Computed values

| compound | functional | remark | result |
|---|---|---|---|
| the reaction CHCCHCCH* → CHCCH* + CHC* on Mo(321) | harmonic transition-state theory on rev-vdW-DF2 | this method missed its lab check on barriers | log10 k_fwd (s⁻¹) at 200 °C 5.6; log10 k_fwd (s⁻¹) at 300 °C 6.9; log10 k_fwd (s⁻¹) at 400 °C 7.9; log10 of the reverse reaction rate per site in s⁻¹ at unit coverages and 300 °C 0.9 |
| CH₃C(CH)C(CH₂)CH₃* + O* -> CH₃C(C)C(CH₂)CH₃* + OH* on Ru (101̄5) | harmonic transition-state theory on r2SCAN+rVV10//rev-vdW-DF2 | the same calculation in rev-vdW-DF2 missed its lab check on barriers | log10 of the forward rate constant in s⁻¹ at 200 °C, per site at unit coverages 1.1; log10 of the forward rate constant in s⁻¹ at 300 °C, per site at unit coverages 3.1; log10 of the forward rate constant in s⁻¹ at 400 °C, per site at unit coverages 4.6; log10 of the reverse reaction rate per site in s⁻¹ at unit coverages and 300 °C -0.6 |